Calculated properties

HSE run on monoclinic HfO2 [P21/c], Mg on Hf's site next to S on O's site, charge -1, spin 1/2, on the O site with 3 Hf at a mean 2.08 Å, about C1 symmetry, nucleus: O with 3 Hf at 2.08 to 2.14 Å, 3.0 Å from the atom with the most spin (remark: this charge is never the stable one) finished: isotropic ¹⁷O hyperfine constant A_iso = -7.67 MHz, uniaxial hyperfine constant b of the oxygen-17 nucleus (A∥ = a + 2b) = -4.15 MHz, ¹⁷O quadrupole coupling constant = 1.75 MHz, quadrupole asymmetry parameter = 0.68, N↑ − N↓ in the atom's Voronoi cell = 0.029 electrons, atomic s spin population ρs (PAW sphere) = 0.001 electrons
PBEsol on HSE06 geometries run on HfZrO4 [Pc], Mg on Hf's site next to interstitial H, polar orthorhombic phase, Hf and Zr in alternate (001) planes, charge 0, spin 1/2, about C1 symmetry, nucleus: O with 2 Hf at 2.02 to 2.22 Å and 1 Zr at 2.17 Å, 2.59 Å from the atom with the most spin (remark: this charge is never the stable one) finished: isotropic ¹⁷O hyperfine constant A_iso = -10.0 MHz, uniaxial hyperfine constant b of the oxygen-17 nucleus (A∥ = a + 2b) = -18.6 MHz, ¹⁷O quadrupole coupling constant = 1.74 MHz, N↑ − N↓ in the atom's Voronoi cell = 0.118 electrons
r2SCAN on HSE06 geometries run on α-aluminum(III) oxide, H–Y complex (H(i)–Y(Al)), charge 0, spin 1/2, about C1 symmetry, nucleus: O with 4 Al at 1.86 to 1.98 Å and 1 H at 2.01 Å, 2.01 Å from the atom with the most spin (remark: this charge is never the stable one; in a test radical the isotropic part was over 25% off the all-electron value) finished: isotropic ¹⁷O hyperfine constant A_iso = -45.5 MHz, uniaxial hyperfine constant b of the oxygen-17 nucleus (A∥ = a + 2b) = -10.6 MHz
HSE run on monoclinic zirconium(IV) oxide [P21/c, monoclinic], Y–Ta complex (YZr–TaZr), charge -1, spin 1/2, about C1 symmetry, nucleus: O with 1 Zr at 2.01 Å, 1 Ta at 2.03 Å and 1 Y at 2.29 Å, 2.03 Å from the atom with the most spin finished: isotropic ¹⁷O hyperfine constant A_iso = 5.26 MHz, uniaxial hyperfine constant b of the oxygen-17 nucleus (A∥ = a + 2b) = -2.71 MHz, ¹⁷O quadrupole coupling constant = -1.81 MHz, quadrupole asymmetry parameter = 0.69, N↑ − N↓ in the atom's Voronoi cell = 0.033 electrons, atomic s spin population ρs (PAW sphere) = -0.001 electrons